Simulation summary

Task: estimate the B3PW91 result for Ba₄N₂FBr in C2/m.
Answer: calculated band gap 2.38 eV

Q: What does MACE-MPA-0 (machine-learned potential) give for VCo₅ intermetallic in Cmmm?
A: The shear modulus (Hill average) is 110.8 GPa, the Young's modulus (Hill average) is 283.7 GPa, the Poisson's ratio (Hill average) is 0.280, the longitudinal speed of sound in a polycrystal is 6.451 km/s, the transverse speed of sound in a polycrystal is 3.566 km/s and the elastic Debye temperature is 532.3 K.